Computed values

| Formula | Space group | Method | Remark | Result |
|---|---|---|---|---|
| MgMo2O5 | Cmcm | HSE06 | - | computed direct band gap 1.91 eV |
| Cr3CsSe8V2 | C2/m | HSE06 | - | computed direct band gap 0.40 eV |
| NbTcS4 | Pm | r2SCAN+rVV10 | - | computed direct band gap 1.26 eV |
| K3O8P2Yb | C2/m | HSE06 | - | computed direct band gap 4.46 eV |
| MgVSiO5 | Cc | r2SCAN+U | - | computed direct band gap 1.34 eV |
| CrMoS4 | P-6m2 | HSE06 | - | computed direct band gap 0.59 eV |
| ClH3LiN | Cmc21 | HSE06 | - | computed direct band gap 6.57 eV; computed band gap in the presence of spin-orbit coupling 6.56 eV |
| K4P2S6 | P21/c | HSE06 | - | computed direct band gap 4.14 eV; computed band gap in the presence of spin-orbit coupling 4.11 eV |
| C6H8Br2HgN2 | P-1 | HSE06 | - | computed direct band gap 3.86 eV; computed band gap in the presence of spin-orbit coupling 3.78 eV; computed direct band gap with SOC 3.83 eV |
| FrAcS2 | R-3m | HSE06 | - | computed direct band gap 3.61 eV; computed band gap in the presence of spin-orbit coupling 3.42 eV; computed direct band gap with SOC 3.42 eV |
| F12GeS2 | Pnnm | HSE06 | - | computed direct band gap 7.25 eV; computed band gap in the presence of spin-orbit coupling 7.23 eV |
| Bi2DyS6Tl3 | C2/m | HSE06 | 4f levels left out | computed direct band gap 1.95 eV |